## ordered Ba₀.₇₅Sr₀.₂₅ in No. 63, (001)-oriented surface, 6.8 Å film
r2SCAN meta-GGA results
work function Φ: 2.4 eV

## IrPtSn₄ in No. 123, (101)-oriented surface, 14.8 Å film
HSEsol results
work function Φ: 4.4 eV

## Nb8Ni in I4/mmm, (100) surface, 4.8 Å film
r2SCAN meta-GGA results
work function Φ: 3.7 eV

## CaY2O2 in I4/mmm, (100) surface, 7.8 Å film
HSE06 hybrid DFT results
work function Φ: 2.7 eV

## SrCrNiP₂ in No. 119, (100)-oriented surface, 15.2 Å film
r2SCAN meta-GGA results
remark: doubtful
work function Φ: 4.0 eV

## SrCa₅Zn₆ in No. 65, (010)-oriented surface, 7.8 Å film
HSE06 hybrid DFT results
work function Φ: 3.1 eV

## WTi₃O₈ in No. 71, (001)-oriented surface, 10.0 Å film
DFT (PBEsol) results
remark: doubtful
work function Φ: 4.4 eV

## FeCo2Al3 in P4/mmm, (110) surface, 6.0 Å film
GAM results
remark: doubtful
work function Φ: 4.6 eV

## Ag₄SbSe₄ in No. 12, (110)-oriented surface, 14.7 Å film
r2SCAN meta-GGA results
work function Φ: 5.4 eV

## Bi₂Sb₂S₃Te₃, Pb-for-Bi substitution in a sheet, 1 in 4
DFT (PBEsol) results
remark: doubtful
work function Φ: 5.3 eV

## Zr₂TaC₂N in No. 156, (11-20)-oriented surface, 4.8 Å film
HSE06 hybrid DFT results
work function Φ: 3.4 eV

## half-Heusler ErAuSn in No. 216, (110)-oriented surface, 4.7 Å film
r2SCAN meta-GGA results
work function Φ: 3.7 eV

## HfNbSn₂S₈, freestanding sheet
r2SCAN meta-GGA results
work function Φ: 5.8 eV

## Ta₂Mo₅ in No. 166, (10-11)-oriented surface, 11.4 Å film
HSE06 hybrid DFT results
work function Φ: 3.8 eV

## V₄SiSb₂ in No. 140, (101)-oriented surface, 10.5 Å film
GAM results
work function Φ: 4.1 eV

## GeSi₃C₃Sn in No. 38, (010)-oriented surface, 13.8 Å film
DFT (PBEsol) results
work function Φ: 4.9 eV